{"formula": "In4GaAs5", "sg": "I-4m2", "xc": "PBEsol", "G_VRH [GPa]": 28.43, "Young's modulus (Voigt–Reuss–Hill average) [GPa]": 73.25, "C11 [GPa]": 100.9, "C12 [GPa]": 26.56, "C13 [GPa]": 45.15, "C33 [GPa]": 83.17}